Calculated properties

Within r²SCAN, BeP<sub>2</sub>N<sub>4</sub> (space group R-3) is found to have an ω<sub>max</sub> of 1244 cm-1, a highest zone-centre LO frequency of 1244 cm-1, an average phonon frequency ⟨ω⟩ of 658 cm-1, a Debye temperature from the first moment of the phonon density of states of 1262 K, a maximum phonon gap of 12 cm-1 and a zero-point energy of 122.3 meV/atom.
CoPr2BaS5 (space group I4/mcm) was studied in r²SCAN, where its ω<sub>max</sub> equals 399 cm-1, its highest zone-centre LO frequency equals 395 cm-1, its average phonon frequency ⟨ω⟩ equals 171 cm-1, its Debye temperature from the first moment of the phonon density of states equals 328 K, its maximum phonon gap equals 69 cm-1 and its zero-point energy equals 31.8 meV/atom.
Cu<sub>6</sub>GeNbS<sub>8</sub> (space group P6<sub>3</sub>mc) was studied in r²SCAN, where its ω<sub>max</sub> equals 439 cm-1, its average phonon frequency ⟨ω⟩ equals 210 cm-1, its Debye temperature from the first moment of the phonon density of states equals 402 K, its maximum phonon gap equals 47 cm-1, its zero-point energy equals 39.0 meV/atom and its gravimetric heat capacity at constant volume (298 K) equals 0.449 J/g·K.
Within r²SCAN+U, Na2CaVO(PO4)2 (space group Pnma) is found to have an ω<sub>max</sub> of 1152 cm-1, a highest zone-centre LO frequency of 1152 cm-1, an average phonon frequency ⟨ω⟩ of 448 cm-1, a Debye temperature from the first moment of the phonon density of states of 860 K, a maximum phonon gap of 254 cm-1 and a zero-point energy of 83.4 meV/atom.
WNa<sub>2</sub>Te<sub>4</sub>O<sub>12</sub> (space group C2/c) was studied in r²SCAN, where its ω<sub>max</sub> equals 925 cm-1, its highest zone-centre LO frequency equals 925 cm-1, its average phonon frequency ⟨ω⟩ equals 332 cm-1, its Debye temperature from the first moment of the phonon density of states equals 637 K, its maximum phonon gap equals 58 cm-1 and its zero-point energy equals 61.7 meV/atom.
Within r²SCAN, Cr<sub>5</sub>Si<sub>3</sub> (space group I4/mcm) is found to have an ω<sub>max</sub> of 563 cm-1, an average phonon frequency ⟨ω⟩ of 276 cm-1, a Debye temperature from the first moment of the phonon density of states of 529 K, a maximum phonon gap of 0 cm-1, a zero-point energy of 51.3 meV/atom and a gravimetric heat capacity at constant volume (298 K) of 0.496 J/g·K. Experimentally, Cr5Si3 (I4/mcm) has a Debye temperature of 502 K (film, Bloch-Grüneisen fit with parallel resistor, resistivity fit).
Ga<sub>3</sub>Zr<sub>2</sub> (space group Fdd2) was studied in r²SCAN, where its ω<sub>max</sub> equals 249 cm-1, its average phonon frequency ⟨ω⟩ equals 162 cm-1, its Debye temperature from the first moment of the phonon density of states equals 310 K, its maximum phonon gap equals 10 cm-1, its zero-point energy equals 30.1 meV/atom and its gravimetric heat capacity at constant volume (298 K) equals 0.302 J/g·K.
Within r²SCAN+rVV10, HgCs<sub>2</sub>O<sub>2</sub> (space group I4/mmm) is found to have an ω<sub>max</sub> of 686 cm-1, a highest zone-centre LO frequency of 686 cm-1, an average phonon frequency ⟨ω⟩ of 170 cm-1, a Debye temperature from the first moment of the phonon density of states of 326 K, a maximum phonon gap of 334 cm-1 and a zero-point energy of 31.6 meV/atom.